Crystal & Symmetry & Method & Bader volume averaged over Na sites [Å3] & Bader volume averaged over C sites [Å3] & Bader volume averaged over O sites [Å3] & Bader volume averaged over N sites [Å3] & Bader volume averaged over H sites [Å3] \\
\hline
NaC$_3$H$_2$O$_3$N$_3$·H$_2$O & P-1 & r2SCAN+rVV10 & 8.3 & 3.9 & 17.8 & 13.3 & 2.1 \\